First-principles data

compound & symmetry & system & theory & remark & result \\
\hline
a 6-atom Sb cluster on bare GaAs(110) & - & unreacted with the surface & rev-vdW-DF2 & the same calculation in r2SCAN+rVV10 missed its lab check & energy of the heaped or upright form relative to the flat-lying form -0.41 eV \\
HfSSe/SnS2 van der Waals bilayer in AbC AbC stacking, upper HfSSe layer with Se facing SnS2, S facing vacuum and Hf in between & - & anion positions in capital letters, lowest plane first, strained to remove the lattice mismatch & optB86b-vdW & not checked against measurements; sensitive to the choice of valence shells & distance from the top atomic plane of the lower layer to the bottom atomic plane of the upper layer 2.971 angstrom \\
a 2-atom Mg cluster on bare NiAl(110) & - & lowest flat-lying form & r2SCAN+rVV10 & - & minimum Mg-Mg interatomic distance in the cluster 3.54 angstrom; nearest-neighbour distance to surface Ni 2.54 angstrom; qB(cluster) 2.18 e; total Hirshfeld spin moment of the cluster 0.4 Bohr magnetons; cluster adhesion energy referenced to the unrelaxed gas-phase cluster in its supported shape (positive means bound) 3.90 eV \\
Zr-O bond-breaking reaction in wet etching of Zr silicate by aqueous H3PO4 (cluster model ZrF3-OSi(OH)3) & - & pathway with the entering group first bound to the metal, at 1 M etchant with 3 more explicit waters & LC-ωPBE-D3(BJ)/SMD//B3LYP-D4 & this method missed its lab check; includes the metal's uptake of water; the metal may hold too few waters; forms with a further bridge, which can be much lower, were left out & Gibbs free energy of association of the separated reactants into the reactant complex at 25 °C -62.6 kJ mol⁻¹; G_rel of the 1st TS (forming Zr–O bond, 25 °C, zero at separated reactants) -34.4 kJ mol⁻¹; relative free energy ΔG of IM1 at 25 °C (bond still intact, new ligand other than water at the metal centre, separated reactants taken as zero) -84.5 kJ mol⁻¹; G_rel of the 2nd TS (H transfer, 25 °C, reference: reactants at infinite separation) -75.2 kJ mol⁻¹; ΔG(IM2) relative to isolated reactants (bond unbroken, new metal-bound group other than H₂O, T = 25 °C) -74.5 kJ mol⁻¹; G_rel of the 3rd TS (Zr-O bond-breaking step, T = 25 °C, zero at isolated reactants) -53.5 kJ mol⁻¹ \\
bare monoclinic ZrO2(-111) & - & F atom (bonded to Cl) of intact adsorbed ClF3, coverage 0.75 per nm² & r2SCAN+rVV10 & at best metastable, as a reacted form is lower & d_F-Cl 1.74 angstrom; height above the topmost non-hydrogen atom of the adsorbate-free surface 3.1 angstrom \\
niobium & Im-3m & freestanding (110) thin film (t = 1.17 nm), thickness: 5 atomic layers, adsorbate: O (ordered, top side only), coverage: 6.4 atoms/nm² & RPBE on rescaled r2SCAN geometries & - & DOS(EF) normalised by the number of atoms in the conductor 1.38 states/(eV atom) \\
antipolar orthorhombic (Pbca) ZrO2 with N on 3.12% of the anion sites and Cl on 3.12% of the anion sites & - & unstrained Zr32O60N2Cl2 supercell & r2SCAN+rVV10 & - & effective coordination number of chlorine 3.1; average bond length lav of Cl 2.509 angstrom \\
aqueous conversion of [CrO2(C2O4)(H2O)] (distorted trigonal bipyramidal, singlet, ligand bound by 2 carboxyl O) to [CrO2(C2HO4)(OH)(H2O)] (octahedral, singlet, ligand bound by 2 carboxyl O, protonated at carboxyl O) & - & balanced by liquid water; ligand, in any protonation state: oxalate & ωB97M-V/SMD//B3LYP-D4 with no outer waters & not checked against measurements & change in standard Gibbs free energy at 25 °C 19.1 kJ mol⁻¹ \\
cubic boron arsenide & - & point defect V_As, total magnetic moment 0 μB for q = +1 and 1 μB for q = 0 & HISS & the same atoms are lower as another defect; such values missed their lab check & vertical luminescence energy for conduction-band electron capture, initial defect charge +1 1.13 eV; vertical absorption energy for exciting an electron from the defect at charge 0 to the conduction band 1.28 eV; vertical emission energy for radiative hole capture at charge state 0 0.87 eV; vertical absorption energy for exciting a valence band electron to the defect at charge +1 1.02 eV \\
uncovered (111) face of rhodium & - & C atom (in C5H5Ru; bonded to H, 2 C and Ru; one of 5 alike) of reacted RuCp2 (split into C5H5Ru (on Rh) and C5H5 (on Rh)), adsorbate coverage of 1.01 per nm² & r2SCAN ΔSCF on r2SCAN+rVV10 geometries & not checked against measurements; other products may be lower & work-function-corrected C 1s BE shift (adsorbate-free surface Φ added) relative to C bonded to H, 2 C and Ru in gas-phase Ru(C5H5)2 -0.45 eV; initial-state part of the C 1s shift (relative to C bonded to H, 2 C and Ru in gaseous RuCp2, after adding the adsorbate-free surface's work function) 1.78 eV; final-state (screening) part of the C 1s shift (relative to C bonded to H, 2 C and Ru in gaseous RuCp2, after adding the adsorbate-free surface's work function) -2.23 eV \\
otherwise clean Si(001)-(2×1) surface & - & band of the bend of SnH bonded to three Si (2 modes per cell) at the reacting site before the step H* + H* → H2(g) (at the two atoms of one dimer (Si-H and Sn-H)), simulation cell of 2.4 nm² & rev-vdW-DF2 & - & intensity-weighted band centre (harmonic) 433 1/cm \\
ordered Hf0.5Zr0.5O2 & Pc & point defect W_Hf, polar orthorhombic phase, Hf and Zr in alternate (001) planes, charge -2, spin 1, about C1 symmetry, nucleus: O with 1 Hf at 2.03 Å, 2 Zr at 2.08 to 2.81 Å and 1 W at 2.10 Å, 2.1 Å from the atom with the most spin & r2SCAN on HSE06 geometries & this charge is never the stable one & nuclear quadrupole coupling constant of ¹⁷O -2.41 MHz; spin density integrated over the atom's Voronoi cell 0.073 electrons \\
F occupying the oxygen site in amorphous 2:1:2 In-Ga-Zn oxide & - & O site, first coordination shell in the undefected structure: 2 Ga (1.78, 1.91 Å) + 1 In (2.15 Å) & HISS & a learned potential made the glass; not checked against measurements; one site in one model & Fermi level, counted upwards from the conduction band minimum, at which the ion takes two electrons and parts into a neutral O vacancy and a distant ion (charge +1) 0.43 eV \\
hafnium nitride & Fm-3m & Cd_i migration & r2SCAN & - & QTAIM (Bader) net atomic charge of Cd at the saddle point 0.47 e; local magnetic moment on Cd in the transition state 0 Bohr magnetons; relaxation volume at the saddle point 29.5 Å3; minimum Cd-N distance at the transition state 1.99 angstrom; minimum Cd-Hf distance at the transition state 2.34 angstrom \\
the reaction Ru(CH2CHCHCH2)(PhEt)* → Ru(CH2CHCHCH)(PhEt)* + H* on Ru(0001) precovered with 0.6 PhEt per nm² & - & 1.59 nm² cell, PhEt: ethylbenzene & RPBE//rev-vdW-DF2 & a bond is so stretched that an adsorbate may be little more than its pieces & ETS − EIS, with the adsorbed reactant as initial state 0.53 eV \\
amorphous In-Ga-Zn-O (In:Ga:Zn = 1:4:1) & - & Ga atom (bonded to 6 O at 1.90 to 2.21 Å), defect-free, melt-quenched sample 8 & LAK on r2SCAN geometries & such values missed their lab check; a learned potential made the glass & C_Q(⁷¹Ga) 26.5 MHz \\
cubic diamond (carbon) & - & point defect S_C, charge -1, spin 1/2, about C2v symmetry, nucleus: C with 4 C at 1.52 to 1.55 Å, 2.54 Å from the atom with the most spin, mean of 2 alike & r2SCAN on HSE06 geometries & probably depends on the cell's size; in a test radical the isotropic part was over 25% off the all-electron value & ¹³C Fermi contact term a 25.8 MHz; b(¹³C) (where A∥ = a + 2b) 0.64 MHz \\
Ga_i in amorphous Ru80P20 & - & inserted into the largest voids, then relaxed, average over sites & r2SCAN & a learned potential made the glass & net Bader charge on Ga at the saddle point of the lowest-barrier jump 0.52 e; QTAIM atomic volume of Ga at the saddle point of the hop with the smallest migration barrier 11.1 Å3; on-site magnetic moment of gallium at the saddle point of the lowest-activation-energy hop 0 Bohr magnetons; Ga nearest-neighbor distance in the transition state of the easiest hop 2.38 angstrom \\
molybdenum monocarbide & P-6m2 & point defect Si_C, rich limits from the elemental reference phases or the onset of spontaneous vacancy formation, neglecting secondary compound phases & PBEsol on r2SCAN geometries & not checked against measurements & solution energy of Si under Mo-rich conditions, relative to bulk Si 2.28 eV; solution energy of Si under C-rich conditions, relative to bulk Si 2.73 eV \\
hexafluorobutadiene adsorbed on bare MgO(100) & - & coverage 0.71 per nm², reacted: split into C4F5 (on Mg and O) and F (on Mg), 1 C-F bond opened & rev-vdW-DF2//r2SCAN+rVV10 & not checked against measurements; other products may be lower & reaction energy for chemisorption from the gas, with reaction at the surface (negative = exothermic) -2.64 eV \\
amorphous In2O3 & - & In atom (bonded to 6 O; 3.08 Å from the defect) at an O vacancy (charge +2; the missing O was bonded to 4 In; nearest metals In at 2.4 Å, In at 2.4 Å, In at 2.4 Å, In at 2.5 Å and In at 3.1 Å) & r2SCAN & such values missed their lab check, which had only other elements; a learned potential made the glass; the sign means little, as η is near 1 & ¹¹⁵In NMR quadrupolar coupling parameter C_Q 149 MHz; quadrupolar asymmetry parameter ηQ 0.94 \\
Al3Cu2 & P-3m1 & freestanding (0001) thin film (t = 0.5 nm), 5 atomic layers thick, terminated on each side by Al 0.95 Å above the next Cu plane before relaxation, current in the [1-100] direction at 300 K & RPBE on rescaled r2SCAN geometries & not checked against measurements & ballistic Landauer conductance per unit width at μ − EF = -0.2 eV 7.11 G₀/nm; ballistic Landauer conductance per unit width at μ − EF = -0.1 eV 7.08 G₀/nm; ballistic Landauer conductance per unit width at μ − EF = +0.1 eV 5.78 G₀/nm; ballistic Landauer conductance per unit width at μ − EF = +0.2 eV 5.47 G₀/nm \\
4H-SiC & P63mc & O on C's site next to interstitial H, on the quasi-cubic site of C, net spin 1 μB at charge 0 and 0 μB at charge -1, in a metastable form at charge 0 & HISS & such values missed their lab check & reorganisation energy λ for q = 0, starting at the q = -1 equilibrium geometry 1.76 eV \\
alpha-quartz germanium dioxide & - & nearest-neighbor Y_Ge–P_Ge pair, charge state 0 & r2SCAN & such values missed their lab check & initial-state O 1s core-level binding energy shift relative to the pristine crystal for an atom 4.7 Å from the defect center 0.19 eV; initial-state Ge 2p core-level binding energy shift relative to the pristine crystal for an atom 4.7 Å from the defect center 0.45 eV; initial-state O 1s core-level binding energy shift relative to the pristine crystal for an atom 5.0 Å from the defect center 0.06 eV \\